First-principles data

| Compound | Space group | System | Theory | ⟨d$_{NN}$⟩ [Å] | Extent of the slab's atomic coordinates along the surface normal [Å] | Minimum atomic pair distance r$_{min}$ [Å] |
|---|---|---|---|---|---|---|
| rocksalt YSe (001) | Fm$\bar{3}$m, #225 | 8.5 Å thick layer | r2SCAN | 2.787 | 6.201 | 2.674 |
| TiCoGe | P63mc | (10-10) surface, 10.3 Å film | r2SCAN | 2.390 | 9.235 | 2.332 |